Computed values

compound  symmetry  theory  result
ZnBiO2Cl  P21/m  HSE06  theoretical smallest valence-to-conduction band separation at the same k-point 5.09 eV
α-hafnium nitride iodide  -  HSE06  theoretical smallest valence-to-conduction band separation at the same k-point 2.60 eV
Sn2CdCl6(0001) surface  R-3m  r2SCAN+rVV10  valence band maximum below the vacuum level 6.93 eV
RhAcGe  Pnma  r2SCAN  mean atomic volume 22.2 Å³/atom
SnLu2Se4  Fd-3m  r2SCAN+rVV10  magnetic moment 0.00 μB per atom
AuGa2 (C1) with Ga richness of 0.8  -  VASP (PBEsol)  area fraction of {100} facets 0.388 %; spread of work function values 72 meV; average surface stress f 1.41 N/m
IrRh2Re  P3m1  r2SCAN  heat of formation -0.13 eV per atom
VZr2As2  P4/nmm  r2SCAN+rVV10  modulus of volume elasticity 145 GPa; shear elastic modulus 76 GPa; modulus of elasticity 195 GPa
Mg2AlO5B  P2/m  r2SCAN  r2SCAN electronic dielectric constant 2.91
NaCl-type zirconium monosulfide  -  r2SCAN+rVV10  magnetic moment 0.00 μB per atom
CuZrSiAs  P4/nmm  r2SCAN  theoretical density 6.62 g/cc; energy relative to competing phases 14 meV/atom; atomization energy per atom 4.96 eV per atom; DOS at the Fermi level 0.15 per eV per atom
H|Si2|F at +0.5% strain with 7×10¹² holes per cm²  -  VASP (PBE, rigid bands)  Stark shift of the band gap -31 meV; applied gate voltage -0.671 V; SiO₂-equivalent thickness of the total gate capacitance 1.75 nm